With DD-r2SCAN, we obtain for Si at the Hf position (Si_Hf) in hafnium zirconium oxide HfZrO₄ (#7) (net spin 1 μB at charge -1 and 0 μB at charge -2) a mass-weighted displacement ΔQ between the charge states (-1/-2) of 2.44 amu^½ Å and a largest displacement of an atom between the charge states (-1/-2) of 0.19 Å. Calculations on As at the O position (As_O) in alpha-Al₂O₃ (#167) (net spin 0 μB at charge +1 and 1 μB at charge 0) with HSE06 hybrid DFT yield a mass-weighted displacement ΔQ between the charge states (+1/0) of 6.72 amu^½ Å and a largest displacement of an atom between the charge states (+1/0) of 0.69 Å. Calculations on C on Si's site next to F on C's site in 4H-SiC (P63mc) (on the hexagonal site of Si and the quasi-cubic site of C, net spin 0 μB at charge +1 and 1 μB at charge 0) with HISS (remark: may be a broken-symmetry spin state) yield a mass-weighted displacement ΔQ between the charge states (+1/0) of 4.93 amu^½ Å and a largest displacement of an atom between the charge states (+1/0) of 0.80 Å. With HISS, we obtain for Te on O's site in bixbyite In2O3 (Ia-3) (net spin 0 μB at charge +2 and 1 μB at charge +1) (remark: one charge is never the lowest (negative U)) a mass-weighted displacement ΔQ between the charge states (+2/+1) of 3.57 amu^½ Å and a largest displacement of an atom between the charge states (+2/+1) of 0.22 Å. With HISS, we obtain for S on O's site next to Sn on Si's site in α-quartz SiO2 (P3221) (net spin 0 μB at charge +2 and 1 μB at charge +1, in a metastable form at charge +2) (remark: it has rearranged away from the named sites; one charge is never the lowest (negative U)) a mass-weighted displacement ΔQ between the charge states (+2/+1) of 15.22 amu^½ Å and a largest displacement of an atom between the charge states (+2/+1) of 1.06 Å. With HSE06 hybrid DFT, we obtain for a N monovacancy paired with Ge at the Al position (V_N–Ge_Al) in aluminum nitride AlN (net spin 0 μB at charge 0 and 1 μB at charge -1, in a metastable form at charge 0) (remark: one charge is never the lowest (negative U)) a mass-weighted displacement ΔQ between the charge states (0/-1) of 1.52 amu^½ Å and a largest displacement of an atom between the charge states (0/-1) of 0.15 Å. With DD-r2SCAN, we obtain for substitutional S paired with substitutional Pt (S_Si–Pt_Si) in Si (net spin 1 μB at charge +1 and 2 μB at charge 0) (remark: the spin is unsure) a mass-weighted displacement ΔQ between the charge states (+1/0) of 1.46 amu^½ Å and a largest displacement of an atom between the charge states (+1/0) of 0.09 Å.